First-principles data

1. MnFe3Au2C2 (space group Pm): PET-OMat-S (machine-learned potential) B0 176 GPa
2. CaBiS2Br (space group C2/m): DFT (PBEsol) B0 35 GPa
3. HgBe2ZnS2Se2 (space group Cmm2): HISS B0 78 GPa
4. potassium sodium arsenide K2NaAs (space group F-43m, No. 216): PET-OMat-S (machine-learned potential) B0 16 GPa
5. intermetallic Hf2WIn (space group P4/mmm, No. 123): DFT (PBEsol) B0 140 GPa
6. intermetallic Zr3PdCu2Al3 (space group P-62m, No. 189): MACE-MPA-0 (machine-learned potential) B0 112 GPa
7. ZnCN2 (space group I-4m2): DFT-LDA B0 100 GPa
8. RbK2ReO4 (space group I-4): LC-ωPBE B0 32 GPa
9. beryllium cadmium telluride Be2Cd3Te5 (space group I-4m2, No. 119): PET-OMat-S (machine-learned potential) B0 43 GPa
10. gallium tantalate (GaTaO4) (space group C2/m, No. 12): DFT (PBEsol) B0 189 GPa
11. intermetallic NbTa2Mo (space group F-43m, No. 216): HISS B0 224 GPa
12. intermetallic Co3GaAl2 (space group P4/mmm, No. 123): DFT (PBEsol) B0 197 GPa
13. Na2ThSnS4 (space group P2/m): PET-MAD-S 1.6 (machine-learned potential) B0 42 GPa
14. chromium titanium cobalt silicide CrTiCoSi (space group F-43m, No. 216): DFT (PBEsol) B0 220 GPa
15. potassium magnesium cadmium arsenide KMg2Cd2As3 (space group R-3m, No. 166): DFT (PBEsol) B0 38 GPa
16. intermetallic Y3RuZn2 (space group P4/mmm, No. 123): rev-vdW-DF2 B0 76 GPa
17. NaLiCdSnTe4 (space group I-4, No. 82): PET-MAD-S 1.6+D3(BJ) (machine-learned potential) B0 25 GPa
18. LaGa3Al4 (space group P4/mmm): HSE06 hybrid DFT B0 71 GPa
19. yttrium nickel zinc carbide Y2NiZnC (space group P4/mmm, No. 123): MACE-MPA-0 (machine-learned potential) B0 83 GPa
20. calcium indium sulfide (CaIn2S4) (space group Cccm, No. 66): DFT (PBEsol) B0 41 GPa
21. intermetallic W3Cr5 (space group P4/mmm, No. 123): DFT (PBEsol) B0 295 GPa
22. lutetium bismuth vanadium oxide LuBiV2O8 (space group I-4, No. 82): DFT (PBEsol) B0 149 GPa
23. intermetallic ZrAuCd2 (space group P4/mmm, No. 123): DFT (PBEsol) B0 110 GPa
24. niobium vanadium nitride NbVN2 (space group Pmm2, No. 25), 1/1 SL: PET-MAD-S 1.6 (machine-learned potential) B0 273 GPa